Computed values

Crystal	System	Method	one-dimensional root-mean-square displacement of strontium at 0 K (HSE06) [Å]	one-dimensional root-mean-square displacement of strontium at 298 K (HSE06) [Å]
CaFe2O4-type O4Sc2Sr	element: Sr	harmonic phonons in HSE06 (as a correction to r2SCAN's)	0.0373	0.07